First-principles data

With r²SCAN+U, we obtain for NiFe$_{2}$(PO$_{4}$)$_{2}$ (space group P2$_{1}$) an average spin moment per Ni atom including induced moments of 2 μ_B.
With r2SCAN meta-GGA, we obtain for MoPt$_{9}$Zn$_{2}$ (space group P4/mmm) an average spin moment per Mo atom including induced moments of 0.41 μ_B.
Calculations on Ti$_{3}$Mn$_{2}$Ga$_{3}$ (space group P$\bar{6}$2m) with r2SCAN meta-GGA yield an average spin moment per Mn atom including induced moments of 1.79 μ_B.
Calculations on Y$_{3}$Fe$_{4}$Si$_{4}$ (space group I$\bar{4}$3m) with r2SCAN meta-GGA yield an average spin moment per Fe atom including induced moments of 1.85 μ_B.
With r²SCAN+U, we obtain for KLuFeO$_{3}$ (space group Cmcm) an average spin moment per Fe atom including induced moments of 4 μ_B.
Calculations on AgCoF$_{6}$ (space group P$\bar{1}$) with r²SCAN+U+rVV10 yield an average spin moment per Co atom including induced moments of 4 μ_B.
With r²SCAN+rVV10, we obtain for K$_{2}$TcBrCl$_{5}$ (space group I4mm) an average spin moment per Tc atom including induced moments of 3 μ_B.
With r2SCAN meta-GGA, we obtain for Y2Sc2CSb2 (space group I4/mmm) an average spin moment per Y atom including induced moments of 0.26 μ_B and an average spin moment per Sc atom including induced moments of 0.35 μ_B.